With r2SCAN + spin-orbit coupling, we obtain for mobile holes (h⁺) in SrAgAlF6 in P-31c, no. 163 (remark: The holes are so heavy that they may hop rather than move in bands, which the calculation assumes) a maximum S²σ/τ at 300 K of 1.5 ×10¹⁰ W/(m K² s), a maximum S²σ/τ at 600 K of 1.2 ×10¹⁰ W/(m K² s) and a maximum S²σ/τ at 900 K of 0.90 ×10¹⁰ W/(m K² s).
With r2SCAN + spin-orbit coupling, we obtain for free carriers (electrons) in AsPO5 in C2/c, no. 15 a maximum S²σ/τ at 300 K of 3.6 ×10¹⁰ W/(m K² s), a maximum S²σ/τ at 600 K of 9.8 ×10¹⁰ W/(m K² s) and a maximum S²σ/τ at 900 K of 18 ×10¹⁰ W/(m K² s).
With r2SCAN meta-GGA, we obtain for chalcopyrite MgSnP2 (at 300 K) a phonon frequency at 50% of cumulative κ_lat (grain size 100 nm) of 65 cm-1 and a phonon frequency at 90% of cumulative κ_lat (grain size 100 nm) of 164 cm-1.
With r2SCAN meta-GGA, we obtain for CdBeSe2 in I-42d, no. 122 (at 600 K) a phonon thermal conductivity in the a direction inside one 100 nm grain of 2.0 W m⁻¹ K⁻¹, a κL along b in a single 100 nm grain of 2.0 W m⁻¹ K⁻¹ and a phonon thermal conductivity in the c direction inside one 100 nm grain of 1.5 W m⁻¹ K⁻¹.
With r2SCAN meta-GGA, we obtain for BaAgAuS2 in Cmme a vib. free energy (50 K) of 21 meV per atom, a vib. free energy (100 K) of 13 meV per atom, a vib. free energy (200 K) of -17 meV per atom, a vib. free energy (298 K) of -58 meV per atom, a vib. free energy (600 K) of -227 meV per atom and a vib. free energy (1000 K) of -512 meV per atom.
Calculations on free carriers (electrons) in BaHfV2O8 in P-3m1, no. 164 with HSE06 + spin-orbit coupling yield a Seebeck coefficient at 300 K and a carrier concentration of 1e+18 cm⁻³ of -547 μV K⁻¹, a Seebeck coefficient at 300 K and a carrier concentration of 1e+19 cm⁻³ of -352 μV K⁻¹, a Seebeck coefficient at 300 K and a carrier concentration of 1e+20 cm⁻³ of -178 μV K⁻¹ and a Seebeck coefficient at 300 K and a carrier concentration of 1e+21 cm⁻³ of -70 μV K⁻¹.
With r2SCAN + spin-orbit coupling, we obtain for mobile holes (h⁺) in SrSeO3 in P21/m, no. 11 a maximum S²σ/τ at 300 K of 13 ×10¹⁰ W/(m K² s), a maximum S²σ/τ at 600 K of 25 ×10¹⁰ W/(m K² s) and a maximum S²σ/τ at 900 K of 32 ×10¹⁰ W/(m K² s).
Calculations on CoN2Se2 in C2/m, no. 12 with r2SCAN+rVV10 (remark: has imaginary modes) yield a phonon ω_min (imaginary modes negative) of -101 cm-1 and a highest lattice vibrational frequency of 2398 cm-1.